DFT results

Calculations on the monoclinic La3NPBi(010) surface [P21/m, #11] (4.3 Å film) with r2SCAN meta-GGA yield a surface energy γ of 0.76 J/m^2. Calculations on the orthorhombic K2AgVSe4(100) surface [Fddd, #70] (5.9 Å film) with GGA-PBEsol yield a surface energy γ of 0.76 J/m^2. With HSE06 hybrid DFT, we obtain for the monoclinic MgZn3SeTe3(010) surface [Cm, #8] (4.3 Å film) a surface energy γ of 0.21 J/m^2. Calculations on the (11-20) surface of CsAcSSe [R3m] (8.9 Å film) with sX-LDA (remark: doubtful: it includes the strain energy of another functional's geometry) yield a surface energy γ of 0.59 J/m^2. With MACE-MPA-0 (machine-learned potential), we obtain for the tetragonal CoPt(001) surface [P4/nmm, #129] (21.7 Å film) a surface energy γ of 1.47 J/m^2. With HSE06 hybrid DFT, we obtain for the orthorhombic Bi2O2S(100) surface [Pnnm, #58] (7.6 Å film) a surface energy γ of 0.42 J/m^2. Calculations on the (010) surface of PtAg3 [C2/m] (4.2 Å film) with EAM (force field) yield a surface energy γ of 1.51 J/m^2. Calculations on the cubic Hf2C(001) surface [Fd-3m, #227] (13.8 Å film) with PET-MAD-S 1.6 (machine-learned potential) yield a surface energy γ of 1.96 J/m^2. Calculations on the monoclinic Mg2Cd2S3Se(010) surface [Cm, #8] (10.3 Å film) with GGA-PBEsol yield a surface energy γ of 0.46 J/m^2. Calculations on the (110) surface of Co3Al [Fm-3m] (4.0 Å film) with MACE-MPA-0 (machine-learned potential) yield a surface energy γ of 2.07 J/m^2. With PET-MAD-S 1.6 (machine-learned potential), we obtain for the (10-11) surface of Mg2Rh3Ge2 [R-3m] (10.9 Å film) a surface energy γ of 1.60 J/m^2. With HSE06 hybrid DFT, we obtain for the monoclinic Hf2NiGeSi(010) surface [C2/m, #12] (3.9 Å film) (remark: doubtful: it includes the strain energy of another functional's geometry) a surface energy γ of 2.26 J/m^2. Calculations on the orthorhombic InMnF3(100) surface [Ama2, #40] (8.1 Å film) with HSEsol (remark: not the ground state; doubtful: it includes the strain energy of another functional's geometry) yield a surface energy γ of 0.21 J/m^2. With HISS, we obtain for the hexagonal CaNiSi2(11-20) surface [P63/mmc, #194] (7.7 Å film) (remark: doubtful: it includes the strain energy of another functional's geometry) a surface energy γ of 1.16 J/m^2. With BEEF-vdW, we obtain for the (110) surface of Mg2Y3Ag [P4/mmm] (7.8 Å film) (remark: doubtful: it includes the strain energy of another functional's geometry) a surface energy γ of 1.05 J/m^2. With r2SCAN meta-GGA, we obtain for the hexagonal Sr3CoC3N3(0001) surface [P63/m, #176] (5.3 Å film) a surface energy γ of 0.67 J/m^2. With r2SCAN meta-GGA, we obtain for the trigonal KGeO6I(11-20) surface [P312, #149] (10.1 Å film) a surface energy γ of 0.98 J/m^2. Calculations on the (010) surface of Cu2HgGeS3Te [Cm] (7.9 Å film) with r2SCAN+SOC (remark: doubtful: it includes the strain energy of another functional's geometry) yield a surface energy γ of 0.36 J/m^2. With r2SCAN+rVV10, we obtain for the tetragonal NbNi2Al5(100) surface [I4/mmm, #139] (7.9 Å film) (remark: doubtful: it includes the strain energy of another functional's geometry) a surface energy γ of 2.06 J/m^2. With GGA-PBEsol, we obtain for the triclinic BaCu8P4(100) surface [P-1, #2] (10.1 Å film) a surface energy γ of 1.12 J/m^2. With rev-vdW-DF2, we obtain for the tetragonal Fe4Al3(101) surface [I4/mmm, #139] (8.7 Å film) (remark: doubtful: it includes the strain energy of another functional's geometry) a surface energy γ of 2.41 J/m^2. With r2SCAN meta-GGA, we obtain for the orthorhombic Pb2SSe(100) surface [Fmmm, #69] (10.6 Å film) a surface energy γ of 0.51 J/m^2. Calculations on the (11-20) surface of In2AuCoSb2 [R-3m] (4.4 Å film) with PET-OMat-S (machine-learned potential) yield a surface energy γ of 0.55 J/m^2. With HSE06 hybrid DFT, we obtain for the tetragonal TiCoPtGa(100) surface [I-4m2, #119] (5.8 Å film) (remark: doubtful: it includes the strain energy of another functional's geometry) a surface energy γ of 2.55 J/m^2.